Calculated properties

LC-ωPBE-D3(BJ)/SMD//B3LYP-D4 gives aqueous-phase scission of the silicon–germanium bond in SiHF₂-GeH₃ (a molecular model for SiGe) by the HF₂⁻ ion (plus 3 explicit H2O, etchant conc. 1 M, proceeding associatively) (remark: this method missed its lab check) a free energy of the Si–F bond-forming transition state TS1 relative to the isolated reactants at 25 °C of 24.0 kJ/mol.

CCSD(T)//ωB97X-D3(BJ) gives the gas-phase conversion of Nb(OH)F₄ to Nb(OH)₂F₃ via protonolysis by H₂O with release of HF (remark: the same calculation in ωB97M-V missed its lab check on transition metals' reaction enthalpies) an enthalpy of reaction at 298 K of 26.5 kJ/mol.

rev-vdW-DF2 gives the reaction cyclo[C(CH2CO)CHCHCHCH]* → cyclo[C(CH2)CHCHCHCH]* + CO* on Ir(100) (remark: this method missed its lab check) a forward activation barrier from the adsorbed reactant of 0.81 eV.

r²SCAN with HSE06 band edges gives the point defect Cuᵢ in ordered Mg₀.₂₅Zn₀.₇₅Se in P4̄3m, No. 215 (ordered compound, μi set to the pure elements) (remark: a lower state may be missing; not checked against measurements) a midgap formation energy of 1.14 eV and a favoured charge state with the Fermi energy at the middle of the band gap of 1 e.